According to PBEsol, Zr3TiS8 (R-3m) has a calculated minimum direct band gap of 0.500 eV.